DFT results

Fe7Si in I4/mmm was studied in r²SCAN (remark: doubtful: it includes the strain energy of another functional's geometry), where its formation enthalpy equals -0.1 eV per atom.
Within r2SCAN+rVV10, a (110) slab of tetragonal Ti$_4$NiZn in P4/mmm, No. 123 (t$_{film}$ = 8.4 Å) (remark: doubtful: it includes the strain energy of another functional's geometry) is found to have a surface energy of 2.2 J m-2.
Within optB88-vdW, triclinic VNi$_4$Ga in P$\bar{1}$, No. 2 is found to have an average DOS within approximately ±0.4 eV of the Fermi level of 0.851 states/eV per atom.
Within r²SCAN, a (100) slab of tetragonal Mg$_2$CuInS$_4$ in I$\bar{4}$2m, No. 121 (t$_{film}$ = 5.6 Å) is found to have an E$_{vac}$ − E$_{CBM}$ of 3.7 eV.
A Pt dopant on an Al site (Pt$_\text{Al}$) (next to 6 Al and 8 Ru) in tetragonal Ru$_2$Al$_3$ in I4/mmm, No. 139 (doped with 16.7% platinum) was studied in optB88-vdW, where its average DOS within approximately ±0.4 eV of the Fermi level equals 0.432 states/eV per atom.
Within PBEsol+D3(BJ), LiF2H in R-3m is found to have a formation enthalpy of -2.4 eV per atom. Experiment gives it a formation enthalpy of -938.05 kJ/mol.
Within r2SCAN+rVV10, monoclinic Rb$_4$NiO$_4$ in C2/m, No. 12 is found to have a net magnetic moment μ of 0.2 μB/atom.
Within r²SCAN, orthorhombic Ni$_3$Fe$_3$Cu$_2$ in Cmmm, No. 65 is found to have a compression modulus of 187 GPa.